Formula & Case & Theory & Remark & ΔE_r (each adsorbed species calculated separately) [eV] \\
\hline
the reaction Ir(CH2CHCHCH2)* + O* → Ir(CH2CHCHCH)* + OH* on Ir(100) & - & RPBE//rev-vdW-DF2 & this method puts whole depositions too far uphill & -0.05 \\
reaction Cu(Me-amd)* → Cu(CH3NC(CH3)NCH2)* + H* on Al/Cu-terminated η2-CuAl(001) (axes b < c < a) & Me-amd: N,N'-dimethylacetamidinate & rev-vdW-DF2 & this method puts whole depositions too far uphill & 0.00 \\
HI(ads) → H(ads) + I(ads) on Mo3Si(110) (Si termination) with 6.7 I nm⁻² preadsorbed & in-plane cell area 1.35 nm² & RPBE//rev-vdW-DF2 & not checked against measurements & 0.40 \\
reaction AlF* + H* → Al* + HF* on Al-terminated D023-ZrAl3(110) & - & optB88-vdW//rev-vdW-DF2 & this method puts whole depositions too far uphill & 1.69 \\